| compound | symmetry | case | theory | remark | highest phonon wavenumber at q = 0 (without LO–TO splitting) [1/cm] |
|---|---|---|---|---|---|
| ScCu2InO4 | P-3m1 | -1% biaxial strain in the (0001) plane | DFT (PBEsol) | without LO-TO splitting | 731 |